Task: estimate the GGA-PBEsol result for rock-salt InN (Fm-3m) (on the lattice of HfN).
Answer: mean nearest-neighbour distance 2.253 angstrom and average distance from the In site to its 6 nearest neighbors 2.253 angstrom

Q: What does GGA-PBEsol give for CrMoC2 (P4/mmm) (on the lattice of CrTaC2)?
A: The mean nearest-neighbour distance is 2.147 angstrom and the average distance from the Mo site to its 6 nearest neighbors is 2.156 angstrom.

Q: What does GGA-PBEsol give for an ultrathin sheet of Ba3ICl5 (on the lattice of Pb3ICl5)?
A: The mean nearest-neighbour distance is 3.011 angstrom, the vertical distance between the top and bottom atoms is 3.832 angstrom and the average distance from the Ba site to its 6 nearest neighbors is 3.035 angstrom.

Q: What does GGA-PBE give for a sheet of TiSeTe (on the lattice of ZrSeTe)?
A: The mean nearest-neighbour distance is 2.676 angstrom, the vertical distance between the top and bottom atoms is 3.052 angstrom and the average distance from the Ti site to its 6 nearest neighbors is 2.722 angstrom.

Q: What does GGA-PBEsol give for strontiofluorite (SrF2) (+1.6% biaxial strain in the (110) plane, other dimensions held)?
A: The mean nearest-neighbour distance is 2.515 angstrom, the shortest F–neighbor distance in the first coordination shell is 2.515 angstrom and the longest center-to-vertex distance in the F coordination polyhedron is 2.533 angstrom.

Task: estimate the GGA-PBE result for YGaAl6O12 (P1) (on the lattice of YInAl6O12).
Answer: mean nearest-neighbour distance 1.842 angstrom and average distance from the Ga site to its 6 nearest neighbors 2.064 angstrom

Q: What does LDA give for an ultrathin sheet of BiOI (+3% uniaxial strain along a shortest lattice vector, other dimensions held)?
A: The mean nearest-neighbour distance is 2.658 angstrom, the vertical distance between the top and bottom atoms is 5.946 angstrom, the shortest I–neighbor distance in the first coordination shell is 3.339 angstrom and the longest center-to-vertex distance in the I coordination polyhedron is 4.173 angstrom.

Q: What does GGA-PBEsol give for a sheet of TiVTe4?
A: The mean nearest-neighbour distance is 2.700 angstrom, the vertical distance between the top and bottom atoms is 3.536 angstrom, the unit-cell edge length a is 3.600 angstrom, the unit cell dimension b is 6.178 angstrom and the average distance from the Te site to its 3 nearest neighbors is 2.711 angstrom.

Q: What does r²SCAN give for Ga3B2N5 (I-4m2) (+3% shear strain between [001] and [110])?
A: The mean nearest-neighbour distance is 1.743 angstrom, the shortest N–neighbor distance in the first coordination shell is 1.644 angstrom and the longest center-to-vertex distance in the N coordination polyhedron is 1.902 angstrom.

Q: What does GGA-PBEsol give for In7NP6 (Imm2) (+1.2% shear strain between [010] and [001])?
A: The mean nearest-neighbour distance is 2.435 angstrom, the shortest In–neighbor distance in the first coordination shell is 2.187 angstrom and the longest center-to-vertex distance in the In coordination polyhedron is 2.572 angstrom.

Task: estimate the GGA-PBEsol result for GaAlPSb (Pmm2) (on the lattice of GaAlAsSb).
Answer: mean nearest-neighbour distance 2.511 angstrom and average distance from the P site to its 4 nearest neighbors 2.470 angstrom

Q: What does GGA-PBEsol give for an ultrathin sheet of CdCl2 (-1% biaxial strain in its plane)?
A: The mean nearest-neighbour distance is 2.620 angstrom, the vertical distance between the top and bottom atoms is 2.900 angstrom, the shortest Cl–neighbor distance in the first coordination shell is 2.620 angstrom and the longest center-to-vertex distance in the Cl coordination polyhedron is 2.620 angstrom.

Task: estimate the GGA-PBEsol result for 2H-ScCuO2 (+2.4% biaxial strain in the (10-10) plane, other dimensions held).
Answer: mean nearest-neighbour distance 1.920 angstrom, shortest O–neighbor distance in the first coordination shell 1.851 angstrom and longest center-to-vertex distance in the O coordination polyhedron 1.851 angstrom

Task: estimate the r²SCAN result for a sheet of GaTe.
Answer: mean nearest-neighbour distance 2.554 angstrom, vertical distance between the top and bottom atoms 4.952 angstrom, unit-cell edge length a 4.085 angstrom and average distance from the Te site to its 3 nearest neighbors 2.673 angstrom

Q: What does GGA-PBE give for NbWCN (Pmm2) (+0.75% shear strain between [001] and [010])?
A: The mean nearest-neighbour distance is 2.197 angstrom, the shortest Nb–neighbor distance in the first coordination shell is 2.244 angstrom and the longest center-to-vertex distance in the Nb coordination polyhedron is 2.260 angstrom.

Task: estimate the GGA-PBEsol result for ordered Ga0.75Al0.25As (P3m1) (+1.5% biaxial strain in the (0001) plane, other dimensions held).
Answer: mean nearest-neighbour distance 2.485 angstrom, shortest Al–neighbor distance in the first coordination shell 2.482 angstrom and longest center-to-vertex distance in the Al coordination polyhedron 2.486 angstrom